Computed values

Compound; Symmetry; System; Method; Remark; Result
CsHBr2; I4/mcm; -; HSE; -; E_f -1.18 eV per atom
(110)-oriented AgIn₄ surface; I4/mmm; 4.6 Å film; WC; -; surface energy per unit area 0.64 J m-2
(110)-oriented chalcopyrite MgSnSb₂ surface; -; 4.6 Å film; HSE; -; calculated Eg 1.39 eV
(001)-oriented W₂P₃ surface; C2/m; 7.6 Å film; HSE12s; doubtful: it includes the strain energy of another functional's geometry; surface energy per unit area 2.09 J m-2
Ti₄GaC₂S; P6̄m2; Hg at the Ga position, 1 in 4; r²SCAN; -; N(E) within ~0.4 eV of EF 0.351 states/eV per atom
Zn₂Sn₂GeO₈; C2/m; -; MACE-MPA-0 (machine-learned potential); -; E_f -1.64 eV per atom
(112̄0)-oriented TaWN₂ surface; P3m1; 4.5 Å film; r²SCAN; doubtful: the cells may differ in a second way, such as a distortion that only some of them made, so their differences needn't come from the stated change; calculated Eg 0.00 eV
In₇As₅Sb₂; I4̄m2; Sn at the In position (site 4 of 4), 1 in 14; BEEF-vdW; -; calculated energy separation between the highest filled and lowest empty states 0.000 eV
CdIn₂SiAs₄; I4̄2m; neutral Cd-on-In antisite defect, 32-atom cell, from the pure elements; SG4; doubtful: it includes the strain energy of another functional's geometry; ΔEf 0.83 eV
(112̄0)-oriented CsAgTeCl₆ surface; P312; 3.5 Å film; DFT-LDA; doubtful: it includes the strain energy of another functional's geometry; surface energy per unit area 0.26 J m-2
CuGaSi2O6; R3; neutral Cu-on-Si antisite (site 1 of 2), 40-atom cell; MS1; doubtful: the moment doesn't fit the electron count, so bands are partly filled on this k-mesh; "calculated largest spacing between adjacent energy levels near the Fermi level 1.512 eV; calculated energy separation between the highest filled and lowest empty states 0.000 eV"
(101̄0)-oriented FeCoSi surface; P6̄2m; 10.1 Å film; HSE; -; calculated Eg 0.00 eV
(110)-oriented CsVSe₃ surface; C222₁; 12.9 Å film; DFT-LDA; -; calculated Eg 0.00 eV
ZrTiGe; I4/mmm; -; HISS; -; calculated Eg 0.00 eV
La₂ZnCrO₆; R3̄; -; GGA-PBEsol; -; atomic volume 11.7 Å³/atom
(001)-oriented SrIr₄Ga₂Ge₄ surface; I4̄2m; 8.9 Å film; r²SCAN; -; surface energy per unit area 1.73 J m-2